DFT results

AM05 run on Pb4Cs4I7Cl5 in #6 (remark: doubtful: it includes the strain energy of another functional's geometry) finished: energy of mixing from CsPbI3 and CsPbCl3 in the Pnma structure = 21.47 meV/atom